uranium vanadium oxide (UV<sub>2</sub>O<sub>6</sub>) [P-31m, trigonal], (11-20) facet, 9.9 Å film by DFT-HSE06 (remark: doubtful) → electron affinity χ 4.11 eV
cesium lithium iron chloride (Cs<sub>2</sub>LiFeCl<sub>6</sub>), (110) film, about 14 Å thick, with Br for the outermost Cl by DFT-PBEsol → electron affinity χ 5.70 eV
hafnium tin selenide (HfSn<sub>2</sub>Se<sub>6</sub>) [P-31m, trigonal], sheet, 1 layer by DFT-PBEsol → electron affinity χ 5.75 eV
RbLiPbCl6 [P312], (11-20) surface, 6.6 Å film by HSEsol → electron affinity χ 5.49 eV
In2GaNSb2 [P3m1], (11-20) surface, 4.1 Å film by DFT-r2SCAN → electron affinity χ 3.61 eV
calcium fluoride (CaF<sub>2</sub>) [Fm-3m, cubic], (311) facet, 11.4 Å film by HISS → electron affinity χ 1.12 eV
RuAsSe [P21/c], (110) surface, 8.2 Å film by revTPSS → electron affinity χ 4.76 eV
uranium bismuth oxide (UBi<sub>2</sub>O<sub>6</sub>) [P-3m1, trigonal], (11-20) facet, 5.8 Å film by PBEsol+U → electron affinity χ 3.70 eV
cadmium zinc telluride (Cd<sub>4</sub>ZnTe<sub>5</sub>) [I-4, tetragonal], (100) facet, 15.2 Å film by DFT-r2SCAN → electron affinity χ 4.12 eV
calcium magnesium tungsten oxide (Ca<sub>2</sub>MgWO<sub>6</sub>) [P2<sub>1</sub>/c, monoclinic], (010) facet, 11.1 Å film by AM05 → electron affinity χ 2.85 eV
Sn<sub>2</sub>Zn<sub>2</sub>GeO<sub>8</sub>(100) surface [C2/m, monoclinic], 5.2 Å film by DFT-r2SCAN → electron affinity χ 4.69 eV
AuAsTe [Pca2<sub>1</sub>, orthorhombic], sheet, 2 layers by r²SCAN+D3(BJ) → electron affinity χ 4.18 eV
cuprite (Cu<sub>2</sub>O), (311) facet, 3.8 Å film by DFT-r2SCAN → electron affinity χ 4.32 eV; vs lab value: Cu2O (Pn-3m): electron affinity = 3.1 eV (approximate value)
strontium tin telluride (SrSn<sub>2</sub>Te<sub>3</sub>) [Immm, orthorhombic], (100) facet, 9.1 Å film by BLYP → electron affinity χ 2.92 eV
sodium magnesium antimonide (NaMgSb) [P4/nmm, tetragonal], (101) facet, 11.8 Å film by HSE06@PBE → electron affinity χ 3.88 eV
TiRhAs [F-43m], (110) surface, 10.3 Å film by N12-SX → electron affinity χ 3.62 eV